Q: What does r2SCAN+rVV10 give for Pnma LaAsTe(101) covered by F-43m InSb(100)?
A: The work of interfacial separation is 0.620 J/m², the shortest nearest-neighbour distance across the interface is 2.85 angstrom and the interface dipole (ID) is 0.632 eV.